{"formula": "orthorhombic Al3PAs2", "sg": "Imm2", "case": "[010] axis strained uniaxially by -1.5%", "xc": "PBE+D3", "directional harmonic mean hole mass ⟨1/m_h*⟩⁻¹ [m0]": 0.274}
{"formula": "monoclinic ordered Hf0.25Ti0.75O2", "sg": "C2/m", "case": "[001] axis strained uniaxially by -0.75%", "xc": "GGA-PBE", "directional harmonic mean hole mass ⟨1/m_h*⟩⁻¹ [m0]": 2.981, "strain energy per atom [meV per atom]": 0.304, "applied uniaxial stress (σ > 0 for tension) [GPa]": -1.086}
{"formula": "tetragonal In2GaYN4", "sg": "I-4", "xc": "GGA-PBE", "directional harmonic mean hole mass ⟨1/m_h*⟩⁻¹ [m0]": 2.422}
{"formula": "AlB3N3P", "sg": "Imm2", "case": "at 1.5 GPa", "xc": "rev-vdW-DF2", "directional harmonic mean hole mass ⟨1/m_h*⟩⁻¹ [m0]": 0.546}
{"formula": "monoclinic GeSi2O6", "sg": "C2", "case": "under biaxial strain of +3% in the (001) plane, other dimensions fixed", "xc": "r2SCAN meta-GGA", "remark": "doubtful", "directional harmonic mean hole mass ⟨1/m_h*⟩⁻¹ [m0]": 3.362}
{"formula": "orthorhombic In2BP2As", "sg": "Imm2", "xc": "WC", "remark": "doubtful: the gap is so narrow that the bands may be inverted", "directional harmonic mean hole mass ⟨1/m_h*⟩⁻¹ [m0]": 0.108}
{"formula": "HgZn3S4", "sg": "P3m1", "case": "+1.5% biaxial strain in the (0001) plane", "xc": "PW91", "directional harmonic mean hole mass ⟨1/m_h*⟩⁻¹ [m0]": 0.384}
{"formula": "BiNbO4", "sg": "Cmmm", "xc": "PBE+rVV10L", "directional harmonic mean hole mass ⟨1/m_h*⟩⁻¹ [m0]": 0.342}
{"formula": "monoclinic ordered Ge1.5Si1.5N4", "sg": "Pm", "case": "uniaxial strain ∥ [001]: +1%, transverse dimensions constant", "xc": "GGA-PBEsol", "directional harmonic mean hole mass ⟨1/m_h*⟩⁻¹ [m0]": 1.226, "strain energy per atom [meV per atom]": 0.953, "applied uniaxial stress (σ > 0 for tension) [GPa]": 3.347}
{"formula": "monoclinic ordered Mg0.125Zn0.875O", "sg": "Pm", "case": "[001] axis strained uniaxially by -1.5%", "xc": "WC", "directional harmonic mean hole mass ⟨1/m_h*⟩⁻¹ [m0]": 0.560}
{"formula": "orthorhombic ScInAlN3", "sg": "Imm2", "xc": "GGA-PBEsol", "directional harmonic mean hole mass ⟨1/m_h*⟩⁻¹ [m0]": 0.515}
{"formula": "tetragonal KLaHfZrO6", "sg": "I-4", "xc": "GGA-PBE", "directional harmonic mean hole mass ⟨1/m_h*⟩⁻¹ [m0]": 1.342}
{"formula": "rhombohedral InAlO3", "sg": "R3c", "xc": "GGA-PBE", "remark": "doubtful", "directional harmonic mean hole mass ⟨1/m_h*⟩⁻¹ [m0]": 2.674}
{"formula": "cubic strontium nickel tungstate (Sr2NiWO6)", "sg": "Fm-3m", "case": "lattice fixed to that of Ba2NiWO6", "xc": "r2SCAN meta-GGA", "remark": "doubtful", "directional harmonic mean hole mass ⟨1/m_h*⟩⁻¹ [m0]": 0.710}
{"formula": "monoclinic YScSi2O7", "sg": "C2", "case": "+1.2% (001) biaxial strain", "xc": "GGA-PBEsol", "remark": "doubtful", "directional harmonic mean hole mass ⟨1/m_h*⟩⁻¹ [m0]": 2.219}
{"formula": "orthorhombic ordered Sn0.25Ge0.25Si0.5O2", "sg": "Pmmm", "xc": "GGA-PBEsol", "directional harmonic mean hole mass ⟨1/m_h*⟩⁻¹ [m0]": 1.427}
{"formula": "PbZnSSe", "sg": "P3m1", "xc": "DFT-LDA", "remark": "doubtful", "directional harmonic mean hole mass ⟨1/m_h*⟩⁻¹ [m0]": 0.537}
{"formula": "monoclinic Bi4O3S3", "sg": "C2", "xc": "r2SCAN+D3(BJ)-ATM", "directional harmonic mean hole mass ⟨1/m_h*⟩⁻¹ [m0]": 0.719}
{"formula": "Hf3Si3N8", "sg": "R3", "xc": "GGA-PBEsol", "directional harmonic mean hole mass ⟨1/m_h*⟩⁻¹ [m0]": 1.490}
{"formula": "monoclinic ordered In0.25Ga0.375Al0.375N", "sg": "Cm", "xc": "GGA-PBE", "remark": "doubtful: the differences between the cells may be largely numerical noise or rounding", "directional harmonic mean hole mass ⟨1/m_h*⟩⁻¹ [m0]": 0.534}
{"formula": "hexagonal Sc2BiAlO6", "sg": "P-6m2", "xc": "GGA-PBEsol", "directional harmonic mean hole mass ⟨1/m_h*⟩⁻¹ [m0]": 0.920}
{"formula": "Li2GaAlO4", "sg": "C2/m", "case": "+3% biaxial strain in the (010) plane", "xc": "GGA-PBE", "directional harmonic mean hole mass ⟨1/m_h*⟩⁻¹ [m0]": 1.152}
{"formula": "wurtzite AlSb", "sg": "P63mc", "case": "-4.5% biaxial strain in the (0001) plane", "xc": "GLLB-SC", "directional harmonic mean hole mass ⟨1/m_h*⟩⁻¹ [m0]": 0.267, "measured": "unstrained AlSb (zincblende, F-43m): hole mass 0.4 m_e (300 K)"}
{"formula": "ScPb2TaO6", "sg": "C2/m", "xc": "r2SCAN meta-GGA", "directional harmonic mean hole mass ⟨1/m_h*⟩⁻¹ [m0]": 0.741}